compound; case; functional; remark; result
fcc Rh(111) / Pd3Si-terminated Fe2P-type Pd2Si(0001) junction; listed from the bottom up, matched at 16:3 surface cells, strained by up to 2.1%, each crystal's close-packed rows turned from the last one's by 21°; LAK + Landauer transport; "the same calculation in r2SCAN missed its lab check on sharp joins of pure metals; an idealized interface; may not be converged; a lower structure may exist"; "specific resistance 2.47 fΩ m²; mean electron reflection probability (incident from the lower Rh) 87.8 %; mean electron reflection probability (incident from the upper Pd2Si) 44.4 %; Landauer conductance per area 0.2675 ×10¹⁵ S/m²"
hcp-Ru(0001)/rocksalt-TiN(001) (4 atomic layers)/hcp-Ru(0001) junction; listed from the bottom up, matched at 16:11:16 surface cells, strained by up to 2.1%, each crystal's close-packed rows turned from the last one's by 4° then 4°; LAK + Landauer transport; "the same calculation in r2SCAN missed its lab check on sharp joins of pure metals; an idealized interface"; "specific resistance 1.83 fΩ m²; mean electron reflection probability 75.6 %; Landauer conductance per area 0.4136 ×10¹⁵ S/m²"